Simulation summary

baddeleyite-type HfO2, Sc substituting for Hf neighboring an O vacancy / r²SCAN / E_bind for Sc_{Hf}′ + V_{O}^•• -> (Sc_{Hf}–V_{O})^• (> 0 is attractive): 0.88 eV / E_bind for Sc_{Hf}′ + V_{O}^• -> (Sc_{Hf}–V_{O})^× (> 0 is attractive): 0.50 eV / E_bind for Sc_{Hf}′ + V_{O}^× -> (Sc_{Hf}–V_{O})′ (> 0 is attractive): 0.01 eV / E_bind for Sc_{Hf}′ + V_{O}′ -> (Sc_{Hf}–V_{O})′′ (> 0 is attractive): -0.22 eV